Simulation summary

DFT (PBEsol) predicts that orthorhombic Al$_7$Cu (Cmmm, No. 65) has a cell volume per atom of 15.4 Å³/atom. r2SCAN+SOC predicts that rhombohedral Cu$_3$GeZn$_2$ (R$\bar{3}$m, No. 166) (lattice fixed to that of Mg$_2$Cu$_3$Ge) has a near-Fermi-level density of states (DOS, window half-width ≈ 0.2 eV) of 0.278 states/eV per atom.